{"compound": "Ag2CdSiO4", "space_group": "I-4", "method": "MACE-MPA-0 (machine-learned potential)", "wavenumber of the lowest-lying optical phonon at the Brillouin zone centre (negative if imaginary) [1/cm]": 12.73}
{"compound": "Hf2MoPb", "space_group": "P4/mmm", "method": "GGA-PBEsol", "wavenumber of the lowest-lying optical phonon at the Brillouin zone centre (negative if imaginary) [1/cm]": 85.38}